First-principles data

Compound  Symmetry  Case  Method  Remark  Result
baddeleyite-type NbON  P21/c  Ti on Nb's site  HSE06  -  E(0/-1) - E_VBM 0.43 eV; E_CBM - E(0/-1) 2.33 eV
rubidium copper vanadium sulfide (RbCu2VS4)  Ama2, no. 40  Mo substitutional on vanadium, in the growth regime where the defect forms most readily  r²SCAN with HSE06 band edges  further charges may be stable  formation energy E_f of the defect with charge +1 for a Fermi level at the top of the valence band -0.87 eV; formation energy E_f of the defect with charge 0 for a Fermi level at the top of the valence band 0.41 eV
wurtzite ZnO  -  zinc divacancy (Vac_Zn–Vac_Zn)  PBE0  the host may rearrange around v_Zn–v_Zn(-1)  E_bind ((Vac_Zn–Vac_Zn)′ formed from Vac_Zn′ + Vac_Zn^{×}, > 0 is attractive) 1.42 eV
BaSrZnAs2  Cmc21  (010) surface, ending in Ba over As  r²SCAN+rVV10  -  E_CBM − ESS (lowest unoccupied surface state) 0.11 eV; mean of the two principal surface stresses (tension positive) 0.5 N/m